DFT results

formula	space group	case	functional	result
Al	Fm-3m	substitutional Ti on the Al site at the 1/2⟨110⟩ edge dislocation, b = 1/2⟨110⟩, line direction ⟨112⟩, slip plane (111), defect spacing of 9.8 Å along the line	DFT (PBEsol)	Ti nearest-neighbour distance at the dislocation core 2.68 Å; net charge of Ti at the dislocation core from Löwdin population analysis 0.47 e; lowest-energy site to core center distance 1.2 Å; excess Voronoi volume of the lowest-energy site, evaluated in the undecorated dislocation core -1.4 %
Co	P63/mmc	Ti on Co's site at the basal ⟨a⟩ edge dislocation, Burgers vector 1/3⟨11-20⟩, line along ⟨1-100⟩, glide plane (0001), one defect per 8.7 Å of line	RPBE	Ti nearest-neighbour distance in bulk 2.56 Å; Lowdin charge of Ti, bulk 0.12 e; m_Hirshfeld(Ti) in the bulk 0.71 μ_B
Ta	Im-3m	substitutional Ti (Ta site) at the 1/2⟨111⟩ dislocation of screw character, Burgers vector b = 1/2⟨111⟩, ξ = ⟨111⟩, linear defect density of 1 per 8.5 Å	DFT (PBEsol)	Ti nearest-neighbour distance in bulk 2.84 Å; Lowdin charge of Ti, bulk 0.39 e
C1 Si1	P63mc	substitutional Ti on the Si site at the Si-core vacancy-type Frank partial, 4H polytype, b = 1/4[0001], ξ along ⟨11-20⟩, faulted (0001) plane, lowest-energy core among those searched, 12.3 Å line length per defect	r2SCAN meta-GGA	nearest-neighbor distance of Ti in bulk, q = 0 2 Å; Löwdin partial charge of Ti in the bulk for the 0 charge state 1.18 e; relaxation volume Ω_rel in the bulk for charge state 0 5.3 Å³
Zr	P63/mmc	Ti replacing Zr at the I2 fault, (0001) plane,	r2SCAN meta-GGA	nearest-neighbor distance of Ti on the site nearest the fault plane 3.131 Å; nearest-neighbor distance of Ti far from the fault 3.131 Å; defect relaxation volume away from the fault, in the bulk-like region -6.1 Å³
Mo	Im-3m	substitutional Ti (Mo site) at the 1/2⟨111⟩ dislocation of screw character, Burgers vector b = 1/2⟨111⟩, ξ = ⟨111⟩, linear defect density of 1 per 8.1 Å	DFT (PBEsol)	Ti nearest-neighbour distance at the dislocation core 2.67 Å; net charge of Ti at the dislocation core from Löwdin population analysis 0.28 e; lowest-energy site to core center distance 10.4 Å; excess Voronoi volume of the lowest-energy site, evaluated in the undecorated dislocation core -0.2 %
Si	Fd-3m	Ti_Si at the extrinsic Frank partial, Burgers vector 1/3⟨111⟩, line along ⟨110⟩, fault plane (111), core structure: 5/7 ring, with every atom fourfold, one defect per 15.4 Å of line	r2SCAN meta-GGA	nearest-neighbor distance of Ti in bulk, q = 0 2.5 Å; Löwdin partial charge of Ti in the bulk for the 0 charge state 0.92 e; relaxation volume Ω_rel in the bulk for charge state 0 9.2 Å³
W	Im-3m	substitutional Ti on the W site at the 1/2⟨111⟩ 71° mixed dislocation, b = 1/2⟨111⟩, line direction ⟨111⟩, slip plane (110), defect spacing of 8.2 Å along the line	DFT (PBEsol)	Ti nearest-neighbour distance in bulk 2.73 Å; Lowdin charge of Ti, bulk 0.30 e
intermetallic RuAl	Pm-3m	titanium on a ruthenium site at an antiphase domain boundary lying on (110), shift vector 1/2[1-11], laterally offset from the ideal fault structure	r2SCAN meta-GGA	nearest-neighbor distance of Ti on the site nearest the fault plane 2.582 Å; nearest-neighbor distance of Ti far from the fault 2.734 Å; defect relaxation volume away from the fault, in the bulk-like region 5.0 Å³